Calculated properties

| Crystal | Symmetry | Functional | Density of states at the Fermi level [per eV per atom] |
|---|---|---|---|
| Ca3Ni3Ga | Cmcm | r2SCAN | 0.52 |
| SrPd2Ga3 | Cmcm | r2SCAN | 0.43 |